{"compound": "SiCl2CH3 adsorbed on the Si-terminated Mo3Si(110) surface", "method": "rev-vdW-DF2", "shortest Si–Mo bond length between adsorbate and surface [angstrom]": 2.52, "shortest Cl–Mo bond length between adsorbate and surface [angstrom]": 2.64, "intramolecular C–H bond length of the adsorbed species [angstrom]": 1.10, "intramolecular C–Si bond length of the adsorbed species [angstrom]": 1.88, "largest Si-Cl bond length inside the adsorbate [angstrom]": 2.28}
{"compound": "SiH(ads) on Mo(111)", "method": "rev-vdW-DF2", "shortest Si–Mo bond length between adsorbate and surface [angstrom]": 2.51, "shortest H–Mo bond length between adsorbate and surface [angstrom]": 1.91, "intramolecular Si–H bond length of the adsorbed species [angstrom]": 1.69}